{"formula": "SnGe₂Te₃", "sg": "Cm, monoclinic", "xc": "r2SCAN", "lattice parameter a [Å]": 7.876, "lattice parameter b [Å]": 4.282, "lattice parameter c [Å]": 10.59, "mass density [g/cc]": 6.021, "mean nearest-neighbour distance [Å]": 2.848, "β angle of the conventional unit cell [°]": 92.20}
{"formula": "MgZnSn2O6", "sg": "R3", "case": "-0.75% biaxial strain in the (0001) plane", "xc": "PBEsol", "lattice parameter a [Å]": 5.250, "lattice parameter c [Å]": 14.18, "mass density [g/cc]": 6.227, "mean nearest-neighbour distance [Å]": 2.029, "minimum first-shell distance around Sn [Å]": 2.026, "largest Sn–ligand distance in the first coordination shell [Å]": 2.142}